Calculated properties

| compound | symmetry | functional | energy of formation [eV per atom] |
|---|---|---|---|
| MnFeGa12 | Pm, #6 | r2SCAN | 0.0 |